Computed values

formula & theory & remark & harmonic free energy of adsorption at 10 Pa (200 °C) [eV] & harmonic free energy of adsorption at 10 Pa (300 °C) [eV] & harmonic free energy of adsorption at 10 Pa (400 °C) [eV] \\
\hline
Al(CH3CH(CH3)O)(N(CH3)2)2 adsorbed on Al-terminated Al3Ti(110) & optB88-vdW//rev-vdW-DF2 & the same calculation in rev-vdW-DF2 missed its lab check on binding energies & -1.32 & -0.96 & -0.61 \\
single-atom Cl adsorbate on the Ir(111) facet & r2SCAN+rVV10//rev-vdW-DF2 & the same calculation in rev-vdW-DF2 missed its lab check on binding energies & -2.39 & -2.19 & -1.98 \\